GaCa3 [#225], 2 GPa by r2SCAN+D4 -> average DOS within approximately ±0.2 eV of the Fermi level 0.688 states/eV per atom, Fermi velocity averaged over the Fermi surface 3.680 10⁵ m/s
Si2CGe [#160] by RPBE -> average DOS within approximately ±0.2 eV of the Fermi level 0.084 states/eV per atom
ZnGa2 [P4/mmm] by r²SCAN (remark: doubtful) -> average DOS within approximately ±0.2 eV of the Fermi level 0.285 states/eV per atom, Fermi velocity averaged over the Fermi surface 13.40 10⁵ m/s
LiMg2Tl [Fm-3m] by GGA-PBE -> average DOS within approximately ±0.2 eV of the Fermi level 0.322 states/eV per atom, Fermi velocity averaged over the Fermi surface 7.633 10⁵ m/s